Calculated properties

- CsH₂AsO₄ (cesium dihydrogen arsenate) (No. 4): GGA-PBE (remark: doubtful) direction-averaged hole mass mh (harmonic mean) 7.039 m_e
- ZnCl₂ (zinc chloride) (No. 72): PBE+D3(BJ) (remark: doubtful) direction-averaged hole mass mh (harmonic mean) 1.202 m_e
- CsPbI₃ (cesium lead iodide) (No. 127): GGA-PBEsol direction-averaged hole mass mh (harmonic mean) 0.222 m_e
- CaSnO₃ (calcium stannate) (No. 221), using the SrSnO₃ cell parameters: GGA-PBEsol (remark: doubtful) direction-averaged hole mass mh (harmonic mean) 1.017 m_e
- Cd₂MnSiO₆ (No. 225): GGA-PBEsol (remark: not the ground state; doubtful) direction-averaged hole mass mh (harmonic mean) 1.982 m_e
- beta-silicon nitride, biaxially strained by -2% in the (101̄0) plane: GGA-PBEsol direction-averaged hole mass mh (harmonic mean) 1.047 m_e, ⟨σ∥⟩ (tension positive) -9.931 GPa
- Se (selenium) (No. 152): GGA-PBEsol direction-averaged hole mass mh (harmonic mean) 0.208 m_e; vs observed: hole mass = 1.4 m_e (trigonal, density-of-states)
- CdZrO₂Br₂ (No. 99), under an applied pressure of 4 GPa: r2SCAN+rVV10 direction-averaged hole mass mh (harmonic mean) 1.548 m_e
- cubic rubidium lead iodide: DFT-LDA direction-averaged hole mass mh (harmonic mean) 0.082 m_e, G_VRH 7.65 GPa, modulus of elasticity (Hill average) 20.35 GPa, elastic modulus C11 50.51 GPa, elastic modulus C12 4.79 GPa
- Sr₂BiNbO₆ (No. 38): r²SCAN direction-averaged hole mass mh (harmonic mean) 1.527 m_e
- KLaHf₂O₆ (No. 38): vdW-DF-cx direction-averaged hole mass mh (harmonic mean) 1.317 m_e
- Li₂AsPS₆ (No. 8), (100) plane strained biaxially by +3%, remaining dimensions unchanged: r²SCAN (remark: doubtful) direction-averaged hole mass mh (harmonic mean) 1.096 m_e
- TaNbO₅ (No. 6), biaxially strained by -1.2% in the (010) plane: GGA-PBE (remark: doubtful) direction-averaged hole mass mh (harmonic mean) 2.134 m_e
- Li₂TiO₃ (lithium metatitanate) (No. 15): DFT-LDA (remark: doubtful) direction-averaged hole mass mh (harmonic mean) 1.108 m_e
- monoclinic AlGaO₃: GGA-PBEsol direction-averaged hole mass mh (harmonic mean) 4.088 m_e
- GeSiC2 (P63mc): GGA-PBEsol direction-averaged hole mass mh (harmonic mean) 0.542 m_e
- ordered Cd₀.₅Hg₀.₅Cl₂ (No. 12): DFT-LDA direction-averaged hole mass mh (harmonic mean) 1.064 m_e, G_VRH 12.46 GPa, modulus of elasticity (Hill average) 33.07 GPa, VRH Poisson's ratio 0.327
- K5AgS3 (P-62m): GGA-PBE (remark: doubtful) direction-averaged hole mass mh (harmonic mean) 4.516 m_e
- Si3Ge3N8 (Pm): r²SCAN direction-averaged hole mass mh (harmonic mean) 1.287 m_e
- ordered W₀.₅Mo₀.₅SSe (No. 156): GFN1-xTB (tight binding) direction-averaged hole mass mh (harmonic mean) 0.661 m_e
- Ge₂Si (No. 119), (110) plane strained biaxially by +2%, remaining dimensions unchanged: GGA-PBEsol direction-averaged hole mass mh (harmonic mean) 0.070 m_e, energy difference ΔE with respect to the unstrained lattice 9.388 meV/atom, ⟨σ∥⟩ (tension positive) 3.307 GPa
- ordered KCdCl₁.₅I₁.₅ (No. 115): GGA-PBE (remark: doubtful) direction-averaged hole mass mh (harmonic mean) 5.186 m_e
- WMo2S4Se2 (P3m1), +1.5% uniaxial strain along [1-100]: GFN1-xTB (tight binding) (remark: doubtful: it relaxed to a cell whose proportions differ from the given one's by over 8%) direction-averaged hole mass mh (harmonic mean) 0.694 m_e, energy difference ΔE with respect to the unstrained lattice 1.852 meV/atom, stress along the uniaxial loading direction (positive for tension) 2.173 GPa
- Ag₄HfSe₂S₂ (No. 113): GGA-PBE direction-averaged hole mass mh (harmonic mean) 1.882 m_e